DFT results

| Crystal | Symmetry | Method | Result |
|---|---|---|---|
| VNiGa₂ | P4/mmm, tetragonal | r2SCAN | V-3d N(E_F) per eV per V atom 1.22; Ni-3d N(E_F) per eV per Ni atom 0.60; Ga-4s N(E_F) per eV per Ga atom 0.021; Ga-4p N(E_F) per eV per Ga atom 0.090 |
| CsPu3F9 | Amm2 | r2SCAN | hole effective mass along the c axis 2.1 m_0; hole mass along the a-axis 3.5 m_0; b-axis hole effective mass 4.7 m_0 |
| K₄PtO₄ | C2/m, monoclinic | r2SCAN | spacing between the uppermost valence band and the next one of like spin 0.22 eV |
| La₄RhPt₃ | Pmm2, orthorhombic | r2SCAN | EFG tensor eigenvalue V_zz for Rh -3.90 ×10²¹ V/m²; EFG asymmetry (Rh) 0.01 |
| LiCaAs | Pnma, orthorhombic | r2SCAN | ΔE(VB1–VB2) 0.02 eV |
| Y₅Pt₂As | I4/mcm, tetragonal | r2SCAN | NN Y–Pt separation 2.91 angstrom; NN Y–As separation 3.22 angstrom |
| La₄Pt₂Ga₅ | P2/m, monoclinic | r2SCAN | bare Drude plasma energy 3.63 eV; unscreened plasma energy (minimum over polarisation directions) 2.59 eV; energy of the lowest plasmon mode 12.96 eV; −Re(ε)/Im(ε) at a wavelength of 633 nm 0.45; absorptance averaged over the solar spectrum in the opaque limit 37 %; T_lum (film thickness 10 nm) 30 % |
| Ti2TaRh | P4/mmm | r2SCAN | average partial charge on titanium by Bader partitioning 1.17 e; average partial charge on tantalum by Bader partitioning -0.80 e; average partial charge on rhodium by Bader partitioning -1.54 e |